Calculated properties

Task: estimate the GGA-PBEsol result for C substituting for N (next to 3 Al) in Al3V3N8 [R3] (12.5% C).
Answer: total magnetic moment per cell 0.978 μ_B and maximum local spin moment 0.191 μ_B

Task: estimate the GGA-PBEsol result for a neutral vacant As site (site 6 of 7) in rhombohedral Al<sub>3</sub>As<sub>7</sub>Ga<sub>4</sub> [R3m] (cell size N<sub>atoms</sub> = 56) (remark: doubtful: the moment doesn't fit the electron count, so bands are partly filled on this k-mesh).
Answer: total magnetic moment per cell 0.778 μ_B and maximum local spin moment 0.053 μ_B

Task: estimate the LDA result for a neutral vacant Si site (site 2 of 6) in trigonal GeSi [P3m1] (cell size N<sub>atoms</sub> = 48) (remark: doubtful: the moment doesn't fit the electron count, so bands are partly filled on this k-mesh).
Answer: total magnetic moment per cell 0.636 μ_B and maximum local spin moment 0.049 μ_B

Task: estimate the GGA-PBE result for neutral antisite Bi on the Te sublattice in a sheet of Bi<sub>2</sub>SeTe<sub>2</sub> (cell size N<sub>atoms</sub> = 35).
Answer: total magnetic moment per cell 0.999 μ_B and maximum local spin moment 0.091 μ_B

Q: What does GGA-PBEsol give for P substituting for S (site 2 of 4) in monoclinic Cs<sub>6</sub>S<sub>6</sub>SnZn [Cm] (site fraction 1/12)?
A: The total magnetic moment per cell is 0.999 μ_B and the maximum local spin moment is 0.288 μ_B.

Task: estimate the r²SCAN result for In substituting for Pb (site 3 of 3) in tetragonal O<sub>4</sub>Pb<sub>3</sub>Zn [P4mm] (8.33% In substitution).
Answer: total magnetic moment per cell 1.001 μ_B and maximum local spin moment 0.289 μ_B

Q: What does LDA give for C substituting for N (4-fold site) in HgTiN2 [P3m1] (1 in 18) (remark: doubtful: the moment doesn't fit the electron count, so bands are partly filled on this k-mesh)?
A: The total magnetic moment per cell is 0.731 μ_B and the maximum local spin moment is 0.100 μ_B.

Q: What does GGA-PBE give for a neutral vacant Mg site in hexagonal Cl<sub>3</sub>CsMg (cell size N<sub>atoms</sub> = 30)?
A: The total magnetic moment per cell is 1.926 μ_B and the maximum local spin moment is 0.183 μ_B.

Q: What does LDA give for neutral antisite Cd on the Ga sublattice in cubic CdGa<sub>4</sub>O<sub>8</sub>Zn [F-43m] (cell size N<sub>atoms</sub> = 28) (remark: doubtful: the moment doesn't fit the electron count, so bands are partly filled on this k-mesh)?
A: The total magnetic moment per cell is 0.519 μ_B and the maximum local spin moment is 0.131 μ_B.

Q: What does LDA give for Pb substituting for In in tetragonal InKTe<sub>2</sub> [I4/mcm] (site fraction 1/8) (remark: doubtful)?
A: The total magnetic moment per cell is 0.000 μ_B and the maximum local spin moment is 0.000 μ_B.

Task: estimate the r²SCAN result for a neutral vacant Sc site in trigonal AlN<sub>2</sub>Sc [P3m1] (cell size N<sub>atoms</sub> = 36).
Answer: total magnetic moment per cell 3 μ_B and maximum local spin moment 0.537 μ_B

Q: What does PBE+D3 give for In substituting for Si (site 2 of 2) in monoclinic Ge<sub>2</sub>N<sub>8</sub>Si<sub>3</sub>Sn [C2] (site fraction 1/6)?
A: The total magnetic moment per cell is 1 μ_B and the maximum local spin moment is 0.526 μ_B.

Q: What does r²SCAN give for Cd substituting for Al in rhombohedral AlInO<sub>6</sub>Sc<sub>2</sub> [R3] (site fraction 1/4)?
A: The total magnetic moment per cell is 1 μ_B and the maximum local spin moment is 0.129 μ_B.

Q: What does r²SCAN give for a neutral Mg vacancy in KMgH3 [Pm-3m] (40-atom cell) (remark: doubtful: the moment doesn't fit the electron count, so bands are partly filled on this k-mesh)?
A: The total magnetic moment per cell is 1.851 μ_B and the maximum local spin moment is 0.064 μ_B.

Q: What does HSE give for a neutral vacant Si site (site 3 of 5) in monoclinic GeN<sub>8</sub>Si<sub>5</sub> [Pm] (cell size N<sub>atoms</sub> = 28) (remark: doubtful)?
A: The total magnetic moment per cell is 4 μ_B and the maximum local spin moment is 0.679 μ_B.

Q: What does LDA give for Mn substituting for Cr in rhombohedral Cl<sub>3</sub>Cr (site fraction 1/8)?
A: The total magnetic moment per cell is 1 μ_B and the maximum local spin moment is 3.433 μ_B.

Q: What does GGA-PBEsol give for C substituting for N in Ge3N4 [I-43d] (12.5% C) (remark: doubtful: the moment doesn't fit the electron count, so bands are partly filled on this k-mesh)?
A: The total magnetic moment per cell is 0.663 μ_B and the maximum local spin moment is 0.276 μ_B.

Task: estimate the GGA-PBEsol result for N substituting for O (next to 2 Al and 1 Si) in monoclinic Al<sub>2</sub>Ga<sub>2</sub>O<sub>8</sub>Si [Cm] (6.25% N substitution).
Answer: total magnetic moment per cell 1 μ_B and maximum local spin moment 0.525 μ_B

Task: estimate the HSEsol result for Cr substituting for Ir in IrO2 [Pa-3] (1 in 8).
Answer: total magnetic moment per cell 4.998 μ_B and maximum local spin moment 2.351 μ_B

Task: estimate the GGA-PBE result for As substituting for S (next to 1 Cd and 3 Zn) in trigonal CdS<sub>3</sub>Zn<sub>2</sub> [P3m1] (3.7% As substitution) (remark: doubtful: the moment doesn't fit the electron count, so bands are partly filled on this k-mesh).
Answer: total magnetic moment per cell 0.502 μ_B and maximum local spin moment 0.104 μ_B

Task: estimate the GGA-PBEsol result for S substituting for Br in cubic Br<sub>3</sub>ClK<sub>4</sub> [Im-3m] (site fraction 1/12).
Answer: total magnetic moment per cell 1 μ_B

Q: What does GGA-PBEsol give for a neutral vacant Na site in monoclinic CaHNaO<sub>4</sub>Si [P2<sub>1</sub>] (cell size N<sub>atoms</sub> = 32)?
A: The total magnetic moment per cell is 0.999 μ_B and the maximum local spin moment is 0.146 μ_B.

Task: estimate the GGA-PBEsol result for a neutral vacant O site (site 5 of 8) in monoclinic O<sub>8</sub>Ti<sub>3</sub>Zr [Cm] (cell size N<sub>atoms</sub> = 36) (remark: doubtful: the moment doesn't fit the electron count, so bands are partly filled on this k-mesh).
Answer: total magnetic moment per cell 0.666 μ_B and maximum local spin moment 0.159 μ_B

Q: What does GGA-PBE give for In substituting for Cd (site 2 of 2) in Cd2MnS3 [P3m1] (5.56% In) (remark: not the ground state; doubtful: the moment doesn't fit the electron count, so bands are partly filled on this k-mesh)?
A: The total magnetic moment per cell is 44.25 μ_B and the maximum local spin moment is 4.117 μ_B.

Q: What does PBEsol+D3 give for Cd substituting for In in corundum-type In<sub>2</sub>O<sub>3</sub> (25% Cd substitution)?
A: The total magnetic moment per cell is 1 μ_B and the maximum local spin moment is 0.178 μ_B.

Task: estimate the r²SCAN result for Mg substituting for Li in LiCr3O8 [Pnnm] (1 in 4) (remark: not the ground state).
Answer: total magnetic moment per cell 13 μ_B and maximum local spin moment 2.331 μ_B

Task: estimate the GGA-PBE result for Co substituting for Mn (site 1 of 2) in triclinic Al<sub>11</sub>Mn<sub>4</sub> [P-1] (site fraction 1/8).
Answer: total magnetic moment per cell 1.997 μ_B and maximum local spin moment 1.488 μ_B

Task: estimate the LDA result for a neutral vacant Ba site (10-fold site) in tetragonal Ba<sub>3</sub>GeO<sub>5</sub> [I4/mcm] (cell size N<sub>atoms</sub> = 36).
Answer: total magnetic moment per cell 2 μ_B and maximum local spin moment 0.438 μ_B

Task: estimate the GGA-PBE result for Sn substituting for Sb in half-Heusler CoSbZr (site fraction 1/8) (remark: doubtful).
Answer: total magnetic moment per cell 0.322 μ_B and maximum local spin moment 0.027 μ_B

Q: What does r²SCAN give for N substituting for O (site 2 of 3) in orthorhombic Nb<sub>2</sub>O<sub>5</sub> [Pbam] (site fraction 1/20)?
A: The total magnetic moment per cell is 1 μ_B and the maximum local spin moment is 0.563 μ_B.

Q: What does GGA-PBEsol give for Cd substituting for Al (site 3 of 3) in LuAl3N4 [P3m1] (8.33% Cd) (remark: doubtful)?
A: The total magnetic moment per cell is 0.996 μ_B and the maximum local spin moment is 0.148 μ_B.

Q: What does GGA-PBEsol give for Se substituting for I in a sheet of BrIS<sub>2</sub>Sb<sub>2</sub> (25% Se substitution)?
A: The total magnetic moment per cell is 1 μ_B and the maximum local spin moment is 0.177 μ_B.